Simulation summary

According to PBEsol+D3(BJ), the (100) surface plane of Cu$_3$Al intermetallic (space group Pmmn) (4.2 Å thick) (remark: doubtful: it includes the strain energy of another functional's geometry) has a specific surface energy of 2.38 J/m^2.
At the PBEsol level, the (10-10) surface of Co3Cu3Al2 (space group R-3m) (3.5 Å film) shows a specific surface energy of 2.16 J/m^2.
According to MACE-MPA-0 (machine-learned potential), the (11$\bar{2}$0) surface plane of SnCdTe$_2$ (tin cadmium telluride) (space group R$\bar{3}$m) (4.4 Å thick) has a specific surface energy of 0.09 J/m^2.
According to PBEsol, the (100) surface plane of ordered Hf$_{0.5}$Ti$_{0.5}$GeSi (space group C2) (8.7 Å thick) has a specific surface energy of 1.74 J/m^2.
According to MACE-MPA-0 (machine-learned potential), the (010) surface plane of ordered Ta$_{0.5}$Nb$_{0.5}$As$_2$ (space group Cm) (6.7 Å thick) has a specific surface energy of 1.55 J/m^2.
At the LDA level, the (110) surface plane of SrMg intermetallic (space group Pm$\bar{3}$m) (8.9 Å thick) (remark: doubtful: it includes the strain energy of another functional's geometry) shows a specific surface energy of 0.57 J/m^2.
According to MACE-MPA-0 (machine-learned potential), the (010) surface plane of SnGeSb$_2$Te$_5$ (space group Cm) (6.1 Å thick) has a specific surface energy of 0.08 J/m^2.
At the PET-OMat-S (machine-learned potential) level, the (010) surface plane of RbYCdAs$_2$ (rubidium yttrium cadmium arsenide) (space group Cmc2$_1$) (22.5 Å thick) shows a specific surface energy of 0.73 J/m^2.
At the PBEsol level, the (11-20) surface of CoPd (space group R-3m) (9.2 Å film) shows a specific surface energy of 2.08 J/m^2.
At the MEAM (force field) level, the (10$\bar{1}$0) surface plane of Co$_2$Cu intermetallic (space group P$\bar{3}$m1) (10.7 Å thick) shows a specific surface energy of 1.85 J/m^2.
According to PBEsol, the (11-20) surface of LaCuGe (space group P63/mmc) (8.6 Å film) has a specific surface energy of 1.40 J/m^2.
According to vdW-DF-C09, the (110) surface of RbAu (space group Pm-3m) (17.8 Å film) has a specific surface energy of 0.39 J/m^2.
According to PBEsol, the (010) surface plane of ordered In$_{0.25}$Ga$_{0.25}$Al$_{0.5}$Sb (space group Cm) (6.6 Å thick) has a specific surface energy of 0.57 J/m^2.
According to optB88-vdW, the (101) surface plane of SrCo$_2$As$_2$ (strontium cobalt arsenide) (space group I4/mmm) (3.7 Å thick) (remark: doubtful: it includes the strain energy of another functional's geometry) has a specific surface energy of 1.25 J/m^2.
According to rSCAN, the (100) surface plane of Te$_5$Se (space group P2) (17.4 Å thick) (remark: doubtful: it includes the strain energy of another functional's geometry) has a specific surface energy of 0.42 J/m^2.
At the PET-MAD-S 1.6 (machine-learned potential) level, the (010) surface plane of ordered In$_{0.8}$Ga$_{0.2}$Sb (space group Cm) (4.6 Å thick) shows a specific surface energy of 0.41 J/m^2.
At the SevenNet-l3i5 (machine-learned potential) level, the (010) surface plane of MnP-type palladium monogermanide (3.6 Å thick) shows a specific surface energy of 0.57 J/m^2.
According to WC, the (11$\bar{2}$0) surface plane of ordered In$_{0.6}$Al$_{0.4}$P$_{0.6}$As$_{0.4}$ (space group R3m) (4.1 Å thick) (remark: doubtful: it includes the strain energy of another functional's geometry) has a specific surface energy of 0.59 J/m^2.
According to PET-OMat-S (machine-learned potential), the (010) surface of TaWMoP3 (space group Amm2) (6.5 Å film) has a specific surface energy of 2.17 J/m^2.
At the PET-OMAD-S (machine-learned potential) level, the (100) surface plane of tetragonal potassium bifluoride (8.2 Å thick) shows a specific surface energy of 0.22 J/m^2.
At the PBEsol level, the (100) surface plane of ThNi intermetallic (space group Pnma) (20.8 Å thick) shows a specific surface energy of 1.66 J/m^2.
According to LDA, the (001) surface plane of rock salt hafnium nitride (13.5 Å thick) (remark: doubtful: it includes the strain energy of another functional's geometry) has a specific surface energy of 1.92 J/m^2.
At the PET-OMAD-S (machine-learned potential) level, the (100) surface plane of ordered NbAs$_{0.5}$P$_{0.5}$ (space group Imm2) (5.0 Å thick) shows a specific surface energy of 2.57 J/m^2.
At the r2SCAN level, the (001) surface plane of periclase (magnesium oxide) (6.3 Å thick) shows a specific surface energy of 1.10 J/m^2. Experimentally, it has a surface energy of 1.2 J/m² ((001) face, extrapolated to 0 K, cleavage or contact angle).